Calculated properties

Calculations on NaMnSe₂ in P3m1, trigonal with r²SCAN+rVV10 yield a volume of 24.5 Å³ per atom. Calculations on Tl₂HfSe₃ in P2₁/m, monoclinic with PBE yield a net magnetic moment of 0.00 μB per atom. With r2SCAN, we obtain for ThGeN3 in P21/c a formation energy of -0.77 eV per atom. With r²SCAN+rVV10, we obtain for RuTcI₆ in P-31m, trigonal a formation energy of -0.18 eV per atom. With vdW-DF-cx, we obtain for SnBr₂ in Pnma, orthorhombic a net magnetic moment of 0.00 μB per atom. Calculations on Ti₂B₂C in R-3m, rhombohedral (compare: mixture) with PBE yield a volume in PBE of 9.22 Å³ per atom and a formation energy in PBE of -0.968 eV per atom. Calculations on Tl2ScTa3O10 in Cm with r2SCAN yield a formation energy of -2.79 eV per atom. Calculations on TiFeP in Pnma (no spin) with r2SCAN yield a volume of 12.1 Å³ per atom.